Calculated properties

Task: estimate the the mean of r²SCAN and BEEF-vdW result for O adsorbed on the Al/Ir/Al(111) sandwich structure.
Answer: O adsorption energy at 1/4 ML -4.64 eV, O adsorption energy from 1/4 to 1/2 ML -4.67 eV, O adsorption energy from 1/2 to 1 ML -5.31 eV, change in work function at 1/4 ML 0.20 eV, upright O vibration at 1/4 ML 451 cm⁻¹ and energy of swapping the top two layers under oxygen 2.4 eV/atom